At the r²SCAN+rVV10 on rev-vdW-DF2 geometries level, an ordered monolayer of the alkyne C12H5F17 (Si-H* + R-C≡CH → Si-CH=CHR*, R = 1H,1H,2H,2H-perfluorodecyl) on Si(110), with one H on each top Si atom (3.19 molecules per nm², 2 per cell) (remark: not checked against measurements) shows a reaction energy per molecule (from the uncoated surface and the gas, negative if favourable) of -2.88 eV.

At the PBEsol on r²SCAN geometries level, vacancy-mediated migration of Ni in Al (No. 225) (occupying the Al lattice site, associated with a missing Al atom) (remark: the same calculation in r2SCAN missed its lab check on differences between solutes) shows an activation energy of diffusion with equilibrium vacancies of 1.62 eV and an activation energy of diffusion at a fixed vacancy concentration of 0.93 eV.

At the r2SCAN meta-GGA level, N on P's site next to P on In's site in zinc-blende InP (F-43m) (charge 0, C3v symmetry, local vibrational mode: the 6th highest of 7 found about its light atoms, in a phonon gap) (remark: its lab check passed, but had no case like this; further local modes may be missing) shows an isotope shift of the harmonic wavenumber (¹⁵N in place of ¹⁴N at the defect's N) of -2.2 cm-1.

At the RPBE ΔSCF on r²SCAN+rVV10 geometries level, an I atom (bonded to Ti of the surface) of the adsorbed product of the step SiH2I2 → SiH2I* + I* on bare TiN(100) (coverage 0.86 per nm²) (remark: not checked against measurements; the program warned about the relaxation's electronic state; the product may have lower forms) shows a core-level I 3d5/2 binding-energy shift (relative to I bonded to Si in gaseous SiH2I2, after adding the adsorbate-free surface's work function) of -4.94 eV.

According to HSE06 ΔSCF on r²SCAN+rVV10 geometries, an O atom (in C2H5O; bonded to C, and to 2 Y of the surface) of reacted EtOH (split into C2H5O (on Y) and H (on O)) on pristine bixbyite-type Y$_{2}$O$_{3}$(111) (adsorbate coverage of 0.52 per nm²) (remark: its lab check passed, but had no case like this; other products may be lower) has a core-level O 1s binding energy (from the vacuum level of the adsorbate-free surface, calibrated to one measured line) of 535.41 eV and a core-level O 1s binding-energy shift (relative to the substrate's own line) of 1.66 eV.

At the RPBE on rescaled r²SCAN geometries level, F bound to the W vacancy in WSi$_{2}$ (No. 139) (remark: not checked against measurements) shows a log10 of the vacancies per host atom needed to trap half of the F (100 °C) of -58.7, a log10 of the vacancies per host atom needed to trap half of the F (400 °C) of -32.5 and a log10 of the vacancies per host atom needed to trap half of the F (800 °C) of -20.4.

At the rev-vdW-DF2 level, the sublimation Zr2(C8H20N2Si)4(s) → Zr2(C8H20N2Si)4(g) (C8H20N2Si has SMILES CC(C)[N-][Si](C)(C)[N-]C(C)C) (crystal of discrete molecules packed in P21/c, 4 f.u. in the primitive cell) (remark: this method missed its lab check on differences between like compounds; this functional's sublimation energies depend on the pseudopotentials) shows a static sublimation energy (no vibrations) of 189.9 kJ/mol, a sublimation enthalpy at 298 K (estimated as the static energy minus 2RT) of 184.9 kJ/mol, an energy to separate the crystal into unrelaxed molecules of 202.5 kJ/mol and an energy change of a free molecule on relaxing from its shape in the crystal of -12.7 kJ/mol.

At the HSE06 ΔSCF on r²SCAN+rVV10 geometries level, a C atom (bonded to 3 H and C; 3.3 Å above the adsorbate-free surface's top heavy atom; one of 5 alike) of intact adsorbed SiH2(NHtBu)2 on clean β-Si$_{3}$N$_{4}$(0001) surface (adsorbate coverage of 0.67 per nm²) (remark: its lab check passed, but had no case like this; the surface is metastable, as it has a lower form; partly dissociated, with a bond stretched by over 18%; at best metastable, as a reacted form is lower) shows a core-level C 1s binding energy (from the vacuum level of the adsorbate-free surface, calibrated to one measured line) of 290.56 eV.

At the r2SCAN meta-GGA level, an O atom (bonded to 3 In and 1 Zn; 3.89 Å from the defect) at interstitial H (charge -1; as a hydroxyl; nearest metals Zn at 2.2 Å, In at 2.4 Å, In at 2.6 Å, Zn at 2.7 Å and Zn at 2.8 Å) in amorphous In-Ga-Zn oxide (In:Ga:Zn = 2:1:3) (remark: such values missed their lab check; a learned potential made the glass; it may ionize in a larger cell; metals trap two of the electrons, and in HSE06 such forms are almost never as stable as charge +1) shows a quadrupole coupling C_Q of ¹⁷O of 2.34 MHz and a field-gradient asymmetry η of 0.24.

At the optB88-vdW//rev-vdW-DF2 level, the reaction Ni(acac)2(g) + 13/11 SiH4(g) → Ni(s) + 13/11 SiH3OC(CH3)(CHC(CH3)(O))(g) + 4/11 CH3C(CH2)OH(g) + 13/11 C2H4(g) + 7/11 CO2(g) (acac: acetylacetonate) (remark: this method missed its lab check, putting depositions too far uphill) shows an electronic reaction energy of 0.25 eV, a reaction free energy with each gas at 1 bar (200 °C) of -0.79 eV, a reaction free energy with each gas at 1 bar (300 °C) of -1.00 eV and a reaction free energy with each gas at 1 bar (400 °C) of -1.22 eV.

According to PBEsol on rescaled r²SCAN geometries, a free-standing 0.81 nm diameter [100] nanowire of OsSi (Pm-3m) (12 atoms per repeat, as Os6Si6) (remark: not checked against measurements) has an excess energy over the bulk crystal (0 K) of 1.061 eV/atom and an excess energy per nominal surface area (0 K) of 2.72 J/m².

According to r²SCAN+rVV10, a C atom (bonded to 2 H and 2 C; one of 2 alike) of intact adsorbed Ru(EtCp)2 on bare AlN(10$\bar{1}$0) surface (adsorbate coverage of 0.59 per nm²) (remark: partly dissociated, with a bond stretched by over 18%) has a shortest bond length C-H of 1.09 Å, a longest bond length C-H of 1.10 Å, a shortest bond length C-C of 1.50 Å, a longest bond length C-C of 1.52 Å and a height above the adsorbate-free surface's top heavy atom of 4.9 Å.

According to r2SCAN meta-GGA, an In atom (bonded to 5 O; 3.07 Å from the defect) at interstitial H (charge -1; as a hydroxyl; nearest metals Ga at 2.3 Å, Zn at 2.4 Å, In at 3.0 Å, Ga at 3.1 Å and In at 3.1 Å) in non-crystalline In–Ga–Zn oxide with [In]:[Ga]:[Zn] = 1:1:2 (remark: such values missed their lab check, which had only other elements; a learned potential made the glass; it may ionize in a larger cell; metals trap two of the electrons, and in HSE06 such forms are almost never as stable as charge +1) has a quadrupole coupling C_Q of ¹¹⁵In of -221 MHz and a field-gradient asymmetry η of 0.81.

According to LC-ωPBE-D3(BJ)/SMD//B3LYP-D4, the aqueous-phase reaction of H$_{2}$O$_{2}$ with the scandium silicate model cluster Sc(OH)$_{2}$(H$_{2}$O)–OSi(OH)$_{3}$ that breaks the Sc–O bond but preserves the O–O bond (with 3 extra explicit water molecules and 1 M etchant, route where the new group first attaches to the metal) (remark: this method missed its lab check; the change with temperature is unreliable; the metal has fewer neighbors than in many solids, so may react far more easily than its film; the metal may hold too few waters; ωB97M-V's barriers on metals are below measured ones; forms with a further bridge, which can be much lower, were left out) has a log10 of the Eyring rate per bond in s⁻¹ (80 °C, 1 mol/L of etchant) of 5.7.

According to transition-state theory on r²SCAN+rVV10, the reaction SiH3Cl(g) → SiH2Cl* + H* (dissociative adsorption; SiH2Cl goes to the Sn atom and H to the Ge atom) at neighbouring atoms of two dimers in one row (bare Ge and bare Sn) on clean Ge(001) 2×1 (2.56 nm² slab cell) (remark: this method missed its lab check on barriers) has a log10 of the rate of crossing the barrier in s⁻¹ (from the gas at 1 Torr, per free site, 300 °C) of -0.8, a log10 of the rate of crossing the barrier in s⁻¹ (from the gas at 1 Torr, per free site, 400 °C) of -0.5, a log10 of the rate of crossing the barrier in s⁻¹ (from the gas at 1 Torr, per free site, 500 °C) of -0.2, a log10 of the rate constant of crossing the barrier in s⁻¹ (from the adsorbed state, 300 °C) of 6.4, a log10 of the rate constant of crossing the barrier in s⁻¹ (from the adsorbed state, 400 °C) of 7.1 and a log10 of the rate constant of crossing the barrier in s⁻¹ (from the adsorbed state, 500 °C) of 7.7.

At the r²SCAN+rVV10 level, the band of the bend of CH bonded to two C and Ru (the 4th highest in wavenumber of 4 such; 6 modes per cell) at the reacting site after the step O-H* + Ru(EtCp)(dmpd) → O-Ru(EtCp)* + Hdmpd (dmpd = 2,4-dimethylpentadienyl) on OH-covered monoclinic HfO$_{2}$($\bar{1}$11) (2.3 terminal OH nm⁻², 2.3 bridging OH nm⁻²) (lateral cell size 1.3 nm²) (remark: such values missed their lab check in r2SCAN+rVV10; the product may have lower forms) shows a harmonic wavenumber (intensity-weighted mean) of 871 cm-1 and a harmonic wavenumber with D in place of H of 719 cm-1.

At the r²SCAN+rVV10//rev-vdW-DF2 level, the reaction W(CH3)6(g) + 3 N2H4(g) → W(s) + 6 HCN(g) + 12 H2(g) (remark: this method missed its lab check, putting depositions too far uphill) shows an electronic reaction energy of 7.87 eV, a reaction free energy with each gas at 1 bar (200 °C) of -3.51 eV, a reaction free energy with each gas at 1 bar (300 °C) of -5.32 eV and a reaction free energy with each gas at 1 bar (400 °C) of -7.16 eV.

According to r²SCAN on r²SCAN+rVV10 geometries, an O atom (bonded to C, and to Ru of the surface; one of 3 alike) of intact adsorbed Cr(CO)6 on Ru(0001) with a quarter monolayer of atomic oxygen adsorbed at hcp hollows in a (2×2) arrangement (adsorbate coverage of 0.99 per nm²) (remark: at best metastable, as a reacted form is lower) has a Bader charge of O (ground state) of -1.11 e, a Bader charge of O (with the core hole, counting its charge) of -0.74 e and an adsorbate's gain of Bader electrons with the core hole (which overstates the charge transfer) of 0.85.

At the r2SCAN meta-GGA level, a complex of the H interstitial and substitutional Y on the Ca site (H$_{i}$–Y$_{Ca}$) in CaF$_{2}$ (No. 225) (charge 0, C4v symmetry, local vibrational mode: the highest of 3, mainly a stretch of Y-H) shows an isotope shift of the harmonic wavenumber (D in place of the defect's H) of -300.8 cm-1 and a harmonic H/D wavenumber ratio (D in place of the defect's H) of 1.389.

At the DFT (PBEsol) level, diffusion of the interstitial C along the coincidence interface of Si-terminated CoSi2(111) with N-terminated WC-type TaN(0001) (7:12 coincidence cell, rotation angle 10.9°, TaN strained by -2.2% and -2.2%) (remark: the same calculation in r2SCAN missed its lab check; an idealized interface; the defect's lowest form includes an antisite, and might come apart; some host atoms leave their sites in the lowest form; a lower structure may exist; the clean interface may be only metastable) shows a segregation energy from the same defect in bulk CoSi2 (negative if bound) of -2.25 eV.

According to PBE0-D3(BJ)//ωB97X-D3(BJ), the gas-phase dissociative electron attachment e⁻ + LaH(NEtMe)2 → La(NEtMe)2⁻ + H (remark: not checked against measurements) has a thermochemical threshold energy at 0 K of 2.30 eV.

At the PBEsol on HSE06 geometries level, a complex of a vacancy on the Ga sublattice and substitutional In on the Ga site (VGa–InGa) in β-Ga$_{2}$O$_{3}$ (No. 12) (charge -2, spin 1/2, on the Ga site with 4 O at a mean 1.84 Å and the Ga site with 6 O at a mean 2.00 Å, about Cs symmetry, nucleus: Ga with 6 O at 1.93 to 2.06 Å, part of the defect, 3.59 Å from the atom with the most spin) shows a quadrupole coupling eQVzz/h of ⁶⁹Ga of 9.64 MHz and a net spin on the atom (in its Voronoi cell) of -0.001 electrons.

At the r2SCAN meta-GGA level, an In atom (bonded to 6 O; 3.91 Å from the defect) at interstitial H (charge +1; as a hydroxyl; nearest metals Ga at 2.6 Å, In at 2.6 Å, In at 2.8 Å, In at 3.0 Å and In at 3.3 Å) in non-crystalline In–Ga–Zn oxide with [In]:[Ga]:[Zn] = 4:1:1 (remark: not checked against measurements; a learned potential made the glass; the structure isn't a minimum in HSE06; includes a lasting rearrangement of the glass; without the cell's charged background, about 0.2 eV higher per unit of positive charge; with the core hole its sign may differ) shows an initial-state In 1s binding-energy shift (relative to its element's mean in the defect-free film) of -0.14 eV and an initial-state In 1s binding-energy shift (relative to the same atom without the defect) of 0.18 eV.

At the LC-ωPBE-D3(BJ)/SMD//B3LYP-D4 level, aqueous-phase scission of the gallium–nitrogen bond in GaCl$_{2}$(H$_{2}$O)-NHGa(OH)$_{2}$(H$_{2}$O) (a molecular model for GaN) by HCl (route starting with metal binding of the new group, in 1 M pre-associated etchant with 3 extra explicit solvent waters) (remark: this method missed its lab check; the metal has fewer neighbors than in many solids, so may react far more easily than its film; the metal may hold too few waters; ωB97M-V's barriers on metals are below measured ones; forms with a further bridge, which can be much lower, were left out) shows a Gibbs energy barrier at 25 °C (largest rise from the reactants or any minimum reached first) of 74.3 kJ/mol and a log10 of the Eyring rate per bond in s⁻¹ (25 °C, 1 mol/L of preassociated etchant) of -0.2.

At the r²SCAN+rVV10 level, tetragonal (P42/nmc) HfO2 with Na on 6.25% of the cation sites and compensating vacancies on 4.69% of the O sites (stress-free, one quasi-random Hf30Na2O61 cell) (remark: this method missed its lab check; the tetragonal cell is distorted, and is tetragonal only on average) shows an energy relative to the polar Pca21 phase of -43.6 meV per formula unit.

According to r2SCAN meta-GGA, an O atom (bonded to 2 In and 2 Zn; 3.98 Å from the defect) at interstitial H (charge -1; as a hydroxyl; nearest metals In at 2.5 Å, In at 2.5 Å, Zn at 2.5 Å, In at 2.6 Å and In at 2.7 Å) in non-crystalline In–Ga–Zn oxide with [In]:[Ga]:[Zn] = 5:1:3 (remark: such values missed their lab check; a learned potential made the glass; it may ionize in a larger cell; metals trap two of the electrons, and in HSE06 such forms are almost never as stable as charge +1; includes a lasting rearrangement of the glass) has a quadrupole coupling C_Q of ¹⁷O of 2.53 MHz and a field-gradient asymmetry η of 0.58.

At the LAK on r²SCAN geometries level, an O atom (bonded to 2 Ga and 2 Zn; 3.64 Å from the defect) at an O vacancy (charge 0; the missing O was bonded to 1 Ga and 3 Zn; nearest metals Ga at 1.4 Å, Zn at 1.6 Å, Zn at 2.2 Å, Zn at 2.3 Å and Zn at 3.2 Å) in amorphous gallium zinc oxide with an atomic Ga:Zn ratio of 1:2 (remark: such values missed their lab check; a learned potential made the glass) shows a quadrupole coupling C_Q of ¹⁷O of 1.63 MHz.

According to PBEsol on r²SCAN+rVV10 geometries, an MFM capacitor at V = 0 (film: Pca21 Hf$_{0.5}$Zr$_{0.5}$O$_{2}$ (001), both electrodes: W (110)) (8-cation-layer film, cation-ordered, strained bcc W electrodes matching the film, abrupt single domain, cubic fluorite taken as zero polarization, Ru in place of W in the top electrode's first plane) (remark: not checked against measurements; an electrode reconstructed; such voltages were far off in lab checks, mostly with the wrong sign) has a built-in voltage (top electron barrier minus bottom, at zero displacement field) of 0.35 V.

According to HSE06 hybrid DFT, substitutional Cu on the Ge site (CuGe) in argutite (GeO$_{2}$) (charge +1, spin 2, about C2v symmetry, nucleus: O with 3 Ge at 1.86 to 1.93 Å, 4.45 Å from the atom with the most spin, mean of 4 alike) has a net p spin on the atom (in its PAW sphere) of 0.024 electrons.

At the G0W0 from r²SCAN + r²SCAN relaxation energies level, the N interstitial (N$_{i}$) in ZrPbO$_{3}$ (No. 55) (remark: a lower state may be missing; the host's gap is unsure; not converged with the cell's size; not checked against measurements) shows a transition level above valence band (0/-1) of 1.75 eV.

At the r2SCAN meta-GGA level, an In atom (neighbours O at 2.07, 2.13, 2.16, 2.21, 2.33 and 2.34 Å; nearest metal In at 3.03 Å; 5.02 Å from the defect) at an O vacancy holding one H (charge 0; as H on metal; the missing O was bonded to 1 In, 1 Ga and 2 Zn; nearest metals Ga at 1.8 Å, Zn at 1.9 Å, Zn at 2.2 Å, In at 2.4 Å and Zn at 3.4 Å) in a-InGaZnO$_{4}$ (cooling rate 270 K/ps) (remark: not checked against measurements; a learned potential made the glass; it may ionize in a larger cell; this method's Ga and In couplings were 30 to 70% too small in two measured radicals; the isotropic part lacks core polarization; this form is never the stable one in HSE06) shows an isotropic ¹¹⁵In hyperfine coupling of 87.0 MHz, a principal ¹¹⁵In hyperfine value (smallest in size) of 86.2 MHz, a principal ¹¹⁵In hyperfine value (middle in size) of 86.4 MHz and a principal ¹¹⁵In hyperfine value (largest in size) of 88.4 MHz.

At the r²SCAN ΔSCF on r²SCAN+rVV10 geometries level, a C atom (in CH3; bonded to 3 H, and to Ga of the surface) of reacted Pt(MeCp)Me3 (split into C8H13Pt (on Ga and N) and CH3 (on Ga)) on bare GaN(10$\bar{1}$0) surface (adsorbate coverage of 1.01 per nm²) (remark: not checked against measurements; other products may be lower) shows a core-level C 1s binding-energy shift (relative to C bonded to 3 H and Pt in gaseous Pt(MeCp)Me3) of -0.82 eV, an initial-state part of the C 1s shift (relative to C bonded to 3 H and Pt in gaseous Pt(MeCp)Me3) of 0.16 eV and a final-state (screening) part of the C 1s shift (relative to C bonded to 3 H and Pt in gaseous Pt(MeCp)Me3) of -0.98 eV.